Within r2SCAN+rVV10, beta-V₂O₅ is found to have a B/G of 1.37, a longitudinal wave velocity of 5.77 km/s, a transverse sound velocity of 3.51 km/s, a Debye velocity of 3.88 km/s, a θ_Debye of 517 K and a minimum lattice contribution to the thermal conductivity of 1.4 W m-1 K-1. Within r2SCAN+rVV10, tetragonal Cs₃ZnCl₅ (cesium zinc chloride) (I4/mcm) is found to have a B/G of 1.74, a longitudinal wave velocity of 2.87 km/s, a transverse sound velocity of 1.64 km/s, a Debye velocity of 1.82 km/s, a θ_Debye of 169 K and a minimum lattice contribution to the thermal conductivity of 0.33 W m-1 K-1. Within r2SCAN+U, monoclinic Y₂MnF₈ (yttrium manganese fluoride) (C2/m) is found to have a B/G of 2.05, a longitudinal wave velocity of 5.51 km/s, a transverse sound velocity of 3.00 km/s, a Debye velocity of 3.34 km/s, a θ_Debye of 437 K and a minimum lattice contribution to the thermal conductivity of 1.2 W m-1 K-1. tetragonal CaRhSn intermetallic (P4/nmm) was studied in r2SCAN (remark: metallic, and in good metals electrons carry most of the heat), where its B/G equals 2.00, its longitudinal wave velocity equals 4.16 km/s, its transverse sound velocity equals 2.28 km/s, its Debye velocity equals 2.54 km/s, its θ_Debye equals 265 K and its minimum lattice contribution to the thermal conductivity equals 0.60 W m-1 K-1. double perovskite AuAgCs₂Cl₆ (I4/mmm) was studied in r2SCAN+rVV10, where its B/G equals 1.95, its longitudinal wave velocity equals 2.93 km/s, its transverse sound velocity equals 1.62 km/s, its Debye velocity equals 1.80 km/s, its θ_Debye equals 176 K and its minimum lattice contribution to the thermal conductivity equals 0.37 W m-1 K-1. cubic Ba₂MnUO₆ (barium manganese uranium oxide) (Fm3̄m) was studied in r2SCAN+U, where its B/G equals 2.09, its longitudinal wave velocity equals 5.12 km/s, its transverse sound velocity equals 2.77 km/s, its Debye velocity equals 3.09 km/s, its θ_Debye equals 371 K and its minimum lattice contribution to the thermal conductivity equals 0.96 W m-1 K-1. Within r2SCAN, tetragonal Ir₄La₂SbAs₃ (P4̄m2) (remark: metallic, and in good metals electrons carry most of the heat) is found to have a B/G of 2.78, a longitudinal wave velocity of 4.41 km/s, a transverse sound velocity of 2.17 km/s, a Debye velocity of 2.44 km/s, a θ_Debye of 270 K and a minimum lattice contribution to the thermal conductivity of 0.67 W m-1 K-1. Within r2SCAN, tetragonal Cs₂NaAuF₆ (cesium sodium gold fluoride) (I4/mmm) is found to have a B/G of 1.83, a longitudinal wave velocity of 3.14 km/s, a transverse sound velocity of 1.77 km/s, a Debye velocity of 1.96 km/s, a θ_Debye of 222 K and a minimum lattice contribution to the thermal conductivity of 0.54 W m-1 K-1.